[MS1] Ga3NiRh2 in No. 123, neutral V_Ni center, 24 atoms per supercell: DOS within ~0.4 eV of E_F = 0.397 states/eV per atom
[DFT (r2SCAN)] NiRuMo2Si2 in No. 160, neutral V_Si center (10-fold site), 24 atoms per supercell: DOS within ~0.4 eV of E_F = 0.651 states/eV per atom, near-E_F spin polarization = 32.86 %, total magnetization of the cell = 3.579 μB, highest spin magnetic moment among all atomic sites = 0.679 μB
[optB88-vdW] RuO2 in P42/mnm, As substituting for Ru, 1 in 8: DOS within ~0.4 eV of E_F = 0.611 states/eV per atom
[r2SCAN+rVV10] FeMnBaAs2 in No. 119 (remark: doubtful: the run may have ended in a false, metastable or unconverged electronic or spin state): DOS within ~0.4 eV of E_F = 0.656 states/eV per atom, near-E_F spin polarization = -27.15 %
[SOGGA] Sn4Cu3AgNi8 in No. 123: DOS within ~0.4 eV of E_F = 0.571 states/eV per atom
[rVV10] Pt2S2SeTe in No. 156, neutral V_S center (site 4 of 4), 36 atoms per supercell: DOS within ~0.4 eV of E_F = 0.283 states/eV per atom
[hybrid DFT (HSE06)] RuPtAl2 in P4/mmm: DOS within ~0.4 eV of E_F = 0.119 states/eV per atom
[DFT (LDA)] TiAlN in I-4m2, neutral Al vacancy, 30-atom cell (remark: doubtful: the average over energy may be far from the value at the Fermi level itself, and can even change the other way): DOS within ~0.4 eV of E_F = 0.603 states/eV per atom
[DFT-PBEsol] NbS2, As_S center in a sheet, site fraction 1/24: DOS within ~0.4 eV of E_F = 0.458 states/eV per atom
[v2-sregTM] WHfSi2C4 in No. 156, Ge_C center (next to 4 Si), site fraction 1/16: DOS within ~0.4 eV of E_F = 0.354 states/eV per atom
[v2-sregTM] Cu2NiIrSc4 in No. 166: DOS within ~0.4 eV of E_F = 0.674 states/eV per atom
[DFT-PBEsol] PbFe2Ba3O9 in No. 164: DOS within ~0.4 eV of E_F = 0.279 states/eV per atom, near-E_F spin polarization = -26.27 %, highest spin magnetic moment among all atomic sites = 2.902 μB